When Sn_6 cluster on the bare buckled-dimer Si(100) surface in its p(2×2) cell (lowest form found, unreacted with the surface) is calculated with PBEsol (remark: the same calculation in r2SCAN+rVV10 missed its lab check; a larger cell may hold a lower, longer shape; the program warned about an electronic state; the flat form isn't level), the mean adsorption energy per atom relative to free atoms (positive = exothermic) is 3.87 eV.